r²SCAN predicts that lithium strontium orthophosphate in P61 (remark: without LO-TO splitting) has a highest-frequency Γ mode without LO–TO splitting of 1112 cm^-1. r²SCAN gives CaCd2P2 in P-3m1 (remark: without LO-TO splitting) a highest-frequency Γ mode without LO–TO splitting of 256 cm^-1. r²SCAN+rVV10 gives MnPtSe4 in C2/m (remark: without LO-TO splitting) a highest-frequency Γ mode without LO–TO splitting of 279 cm^-1. r²SCAN predicts that argentic fluoride in Cmce (remark: has imaginary modes; without LO-TO splitting) has a highest-frequency Γ mode without LO–TO splitting of 454 cm^-1. PBEsol+U gives SnTa3(PO4)6 in R3 (remark: without LO-TO splitting) a highest-frequency Γ mode without LO–TO splitting of 1218 cm^-1. r²SCAN gives Lu2TiO5 in Pnma (remark: without LO-TO splitting) a highest-frequency Γ mode without LO–TO splitting of 865 cm^-1. r²SCAN+U gives BiMn(AsO4)2 in I-4m2 (remark: has imaginary modes; without LO-TO splitting) a highest-frequency Γ mode without LO–TO splitting of 849 cm^-1. r²SCAN predicts that wadeite-type K2TiSi3O9 (remark: without LO-TO splitting) has a highest-frequency Γ mode without LO–TO splitting of 1166 cm^-1. r²SCAN predicts that Rb2O2H2SeCl4 in Cmc21 (remark: without LO-TO splitting) has a highest-frequency Γ mode without LO–TO splitting of 3803 cm^-1. r²SCAN predicts that β-cadmium monouranate (remark: without LO-TO splitting) has a highest-frequency Γ mode without LO–TO splitting of 720 cm^-1. r²SCAN+U predicts that dichromium pentafluoride in C2/c (remark: without LO-TO splitting) has a highest-frequency Γ mode without LO–TO splitting of 625 cm^-1. r²SCAN+U predicts that MoSiP3O11 in R-3c (remark: without LO-TO splitting) has a highest-frequency Γ mode without LO–TO splitting of 1309 cm^-1. r²SCAN predicts that gadolinium orthosilicate in C2/c (remark: without LO-TO splitting) has a highest-frequency Γ mode without LO–TO splitting of 982 cm^-1. r²SCAN predicts that Sr3Sn2O7 in Cmcm (remark: has imaginary modes; without LO-TO splitting) has a highest-frequency Γ mode without LO–TO splitting of 767 cm^-1. r²SCAN+rVV10 predicts that MgMn2Te4 in Fd-3m (remark: without LO-TO splitting) has a highest-frequency Γ mode without LO–TO splitting of 250 cm^-1. r²SCAN predicts that YZn12 in I4/mmm (remark: without LO-TO splitting) has a highest-frequency Γ mode without LO–TO splitting of 264 cm^-1. r²SCAN predicts that rutile-type rhodium(IV) oxide (remark: without LO-TO splitting) has a highest-frequency Γ mode without LO–TO splitting of 723 cm^-1. r²SCAN gives trizinc diborate in P-1 (remark: without LO-TO splitting) a highest-frequency Γ mode without LO–TO splitting of 1367 cm^-1. r²SCAN gives YBi2InO6 in P21/c (remark: without LO-TO splitting) a highest-frequency Γ mode without LO–TO splitting of 559 cm^-1. r²SCAN gives BaMnAsF in P4/nmm (remark: without LO-TO splitting) a highest-frequency Γ mode without LO–TO splitting of 273 cm^-1. r²SCAN+rVV10 predicts that RbErS2 in R-3m (remark: without LO-TO splitting) has a highest-frequency Γ mode without LO–TO splitting of 285 cm^-1. r²SCAN predicts that RbNdO2 in R-3m (remark: without LO-TO splitting) has a highest-frequency Γ mode without LO–TO splitting of 446 cm^-1. r²SCAN predicts that Ga7S10 in R32 (remark: without LO-TO splitting) has a highest-frequency Γ mode without LO–TO splitting of 411 cm^-1. r²SCAN gives TaMnCoGa in F-43m (remark: without LO-TO splitting) a highest-frequency Γ mode without LO–TO splitting of 292 cm^-1.